Computed values

r2SCAN+rVV10 predicts that the antipolar Pbca phase of HfO2 with uncompensated oxygen vacancies at 3.12% of the oxygen sites (pseudomorphic to the polar phase's (001) plane biaxially strained by -2%, adopting its own minimum-energy orientation, Hf32O62 cell) has an average AIM (Bader) charge of Hf of 2.65 e and an average AIM (Bader) charge of O of -1.37 e.